DFT results

1. Ag2 Co1 Cu1 (Pmm2), Cu-site Mn (MnCu), 12.5% Mn: DFT (r2SCAN) largest on-site spin moment 4.139 μ_B
2. Br6 Hf1 V1 (P-31m): rev-vdW-DF2 largest on-site spin moment 2.463 μ_B
3. Hf1 Mo1 O4 (I4_1/amd), (110) surface plane, 3.5 Å film: N12 largest on-site spin moment 1.602 μ_B
4. Ba2 Cr1 Nb1 O6 (Fm-3m): DFT (PBEsol) (remark: not the ground state) largest on-site spin moment 2.388 μ_B
5. Sr2FeTaO6, (010) film, about 11 Å thick: DFT (r2SCAN) (remark: not the ground state) largest on-site spin moment 3.999 μ_B
6. Mn2 S4 Ti1 (C2/m), (010) surface plane, 4.9 Å film: DFT (r2SCAN) largest on-site spin moment 4.302 μ_B
7. delafossite silver indium oxide (R-3m), Ag-site Rh (RhAg), 1 in 7: DFT (r2SCAN) (remark: doubtful: differences from other cells or methods may come from unequal k-meshes, smearings or other settings) largest on-site spin moment 1.431 μ_B
8. Cr1 Pd14 Te1 (P4/mmm), neutral Pd vacancy (VPd) (site 3 of 5), 32-atom cell: HISS largest on-site spin moment 3.781 μ_B
9. Mg1 O3 V1 (Cmcm), (010) surface plane, 15.2 Å film: hybrid DFT (HSE06) largest on-site spin moment 0.785 μ_B
10. Ba1 Fe1 O6 Te1 (P312): SCAN+rVV10 largest on-site spin moment 1.719 μ_B
11. Cl6 Hg1 K2 Mn1 (P-1), (110) surface plane, 3.6 Å film: DFT (r2SCAN) (remark: not the ground state) largest on-site spin moment 4.464 μ_B
12. Gd1 Ge1 Sc1 (I4/mmm), (100) surface plane, 4.2 Å film: HSE12s largest on-site spin moment 7.319 μ_B